First-principles data

AlInPSb (R3m) by HSE -> theoretical smallest direct gap 0.246 eV
CaO, +0.8% isotropic strain within the (111) plane by r²SCAN -> energy relative to the unstrained cell 1.346 meV/atom, mean in-plane stress, positive in tension 1.941 GPa
Ga3Co4Mn (R-3m), biaxially strained by -3.6% in the (0001) plane, cell otherwise fixed by DFT-LDA -> density of states within about 0.2 eV of the Fermi level 0.521 states/eV per atom, spin polarisation near the Fermi level 46.86 %, largest spin moment on one atom 2.708 μB
SeOF2 (P1) by B3LYP -> theoretical band gap 5.34 eV
GaAlSb2 (R3m), at 4 GPa by r²SCAN -> change in volume -6.124 %
Al4Si (I4/m) by BLYP -> formation energy 0.16 eV/atom
SnCoAg2S4 (I-42m), +1.6% isotropic strain within the (100) plane by HISS -> theoretical band gap 2.15 eV
ScAsS3 (R3c) by GGA-PBEsol (remark: without LO-TO splitting) -> highest zone-center phonon 357 cm-1